First-principles data

La10Sn4O3 [I4/mmm], neutral La interstitial, 34-atom cell; r2SCAN; largest shift of a host atom: 0.270 Å
FrAg3S2 [P-3m1], neutral interstitial Ag (Ag_i), 36-atom supercell; r2SCAN; largest shift of a host atom: 0.251 Å
In3Ga5Se6S2 [P3m1], neutral Li interstitial (Li_i), 48-atom supercell; r2SCAN+D3(BJ); largest shift of a host atom: 0.169 Å
YIrZn [P31m], neutral Y interstitial, 27-atom cell; r2SCAN (remark: doubtful: a label or description may not fit the structure that was computed); largest shift of a host atom: 2.483 Å
Ta4VN5 [P-6m2], neutral O interstitial (O_i), 40-atom supercell; r2SCAN; largest shift of a host atom: 0.638 Å
scandium monoantimonide (ScSb) [P63/mmc], neutral Ar interstitial (Ar_i), 32-atom supercell; r2SCAN; largest shift of a host atom: 0.407 Å
boron nitride (BN) [F-43m], neutral interstitial N (N_i), 54-atom supercell; r2SCAN; largest shift of a host atom: 0.619 Å
Cd3ZnS4 [Cc], neutral H interstitial (H_i), 32-atom supercell; r2SCAN; largest shift of a host atom: 0.398 Å
BaTi2AlO6 [Cm], neutral F interstitial (F_i), 30-atom supercell; r2SCAN; largest shift of a host atom: 0.267 Å
Cs2NaVI6 [P-3m1], neutral interstitial Cs (Cs_i), 30-atom supercell; r2SCAN; largest shift of a host atom: 0.832 Å
Mg6CdZnO8 [Cmmm], neutral H interstitial (H_i), 32-atom supercell; r2SCAN; largest shift of a host atom: 0.370 Å
6H-perovskite Ba3CaRu2O9, neutral interstitial Ru (Ru_i), 30-atom supercell; HSE06 (remark: not the ground state); largest shift of a host atom: 0.680 Å
Au6Zn8Sn [R-3], neutral interstitial Sn (Sn_i), 30-atom supercell; PBEsol; largest shift of a host atom: 2.364 Å
Ca3Pt6PdB2 [C2/m], neutral Pt vacancy (12-fold site), 36-atom cell; r2SCAN; largest shift of a host atom: 0.092 Å
Ta2VO6 [P-31m], neutral H interstitial, 27-atom cell; r2SCAN; largest shift of a host atom: 0.164 Å
SrCa3Au4 [P4/mmm], neutral interstitial Ca (Ca_i), 32-atom supercell; r2SCAN; largest shift of a host atom: 1.335 Å